DFT results

[HSE06] monoclinic HfO2 (space group P21/c), C on O's site next to interstitial Li, charge 0, spin 1/2, on the O site with 4 Hf at a mean 2.20 Å, about C1 symmetry, nucleus: O with 4 Hf at 2.16 to 2.28 Å, 2.64 Å from the atom with the most spin: ¹⁷O A-tensor eigenvalue of smallest magnitude = -6.25 MHz, ¹⁷O A-tensor eigenvalue of intermediate magnitude = -6.66 MHz, ¹⁷O A-tensor eigenvalue of largest magnitude = -22.5 MHz, core-polarization contribution to the ¹⁷O isotropic hyperfine coupling constant = 4.02 MHz
[HSE06] theta-aluminum oxide, nearest-neighbor Si(Al)–H(i) pair, charge +1, spin 1/2, on the Al site with 4 O at a mean 1.77 Å, about C1 symmetry, nucleus: O with 3 Al at 1.76 to 1.86 Å, 2.27 Å from the atom with the most spin (remark: this charge is never the stable one): ¹⁷O A-tensor eigenvalue of smallest magnitude = -22.7 MHz, ¹⁷O A-tensor eigenvalue of intermediate magnitude = -22.7 MHz, ¹⁷O A-tensor eigenvalue of largest magnitude = -38.8 MHz, core-polarization contribution to the ¹⁷O isotropic hyperfine coupling constant = 3.71 MHz